Calculated properties

Within rev-vdW-DF2, cyclo-CH2CH2CHCHCH_ads at the Mo(111) surface is found to have a shortest bond from adsorbate C to surface Mo of 2.22 Å, a shortest bond from adsorbate H to surface Mo of 2.03 Å, a longest C-C bond length within the adsorbate of 1.54 Å and a C-H bond length within the adsorbate of 1.18 Å.